DFT results

1. Li5Pt6P6 (space group No. 229): DFT (PBEsol) magnetization M 0.00 Bohr magnetons per atom
2. HoPd2In (space group Fm-3m): r2SCAN meta-GGA (remark: 4f moments left out) magnetization M 0.00 Bohr magnetons per atom
3. half-Heusler YPtSb: r2SCAN meta-GGA optical permittivity ε_opt 17.91, min. optical phonon freq. (Γ point) 125 cm^-1, max. Gamma-point phonon frequency (incl. LO/TO splitting) 187 cm^-1
4. SnBO2F (space group No. 5): r2SCAN+rVV10 E_form -2.24 eV atom⁻¹
5. anti-K2NiF4-type K4OBr2: r2SCAN+rVV10 (remark: without LO-TO splitting) top zone-centre optical mode 301 cm^-1
6. Cd2PCl (space group No. 122): r2SCAN meta-GGA r2SCAN electronic dielectric constant 5.64
7. Mg2PdIn2 (space group No. 123): r2SCAN+rVV10, for the best-conducting or the mean polarisation E_pl of the lowest plasmon mode (best-conducting or average polarization) 11.83 eV
8. CsLuS2 (space group No. 166): HSE06 hybrid DFT calculated smallest direct band-gap energy E_g,dir 3.78 eV
9. Lu2PbC (space group No. 194): r2SCAN meta-GGA density 11.25 g/cm³, E_hull (compound itself excluded from the hull) -70 meV per atom, cohesive energy E_c 5.46 eV atom⁻¹, electronic density of states at the Fermi level N(E_F) 0.39 per eV per atom
10. Li2ScCuSb2 (space group No. 156): r2SCAN meta-GGA magnetization M 0.00 Bohr magnetons per atom
11. KAsBr4 (space group No. 52): r2SCAN+rVV10 calculated Kane energy parameter of the lowest vertical band-to-band transition 1.34 eV
12. KN3 (space group C2/m): r2SCAN+rVV10 magnetization M 0.00 Bohr magnetons per atom
13. Ti2W (space group No. 164): PBEsol with the coupling to phonons electronic heat capacity coefficient γ_el 20.92 mJ/(mol K²)
14. LiBeN (space group No. 14): a learned potential, harmonic, on a structure that the potential relaxed and DFT didn't minimum optical mode frequency at Γ from a machine-learning force field (MLFF, imaginary modes negative) 287 cm^-1, highest Γ-point phonon frequency without LO-TO splitting (machine-learning potential) 1046 cm^-1, MLIP-predicted frequency of the softest cell-doubling mode (negative for an unstable mode) 160 cm^-1, largest imaginary phonon frequency from a machine-learning potential (given as negative, 0 if none) 0 cm^-1, highest phonon frequency from a machine-learned interatomic potential 1188 cm^-1, average phonon frequency from a machine-learning interatomic potential 553 cm^-1
15. NaPd2Si2 (space group I4/mmm): phonons alone in PBEsol, at 300 K electronic mean free path ℓ at T = 300 K 8.9 nm
16. YAu2Sn (space group No. 225), wavelength: 633, thickness: 10: PBE, for the best-conducting or the mean polarisation E_pl of the lowest plasmon mode (best-conducting or average polarization) 12.24 eV